[r2SCAN+rVV10] unsupported (110) nanosheet comprising 6 cationic layers of t-Hf0.5Zr0.5O2 (P42/nmc), indexed on a 3.6 × 3.6 × 5.2 Å cell, Hf and Zr in alternate planes, with 1 H2O taken up on each face per 26 Å² cell (remark: not checked against measurements; it may have no barrier to the lower form; only metastable): surface stress along the cell's 5.06 Å edge (positive if tensile) = -0.05 N/m, surface stress perpendicular to the cell's 5.06 Å edge (positive if tensile) = 1.41 N/m, magnitude of the shear surface stress along the cell's 5.06 Å edge = 0.40 N/m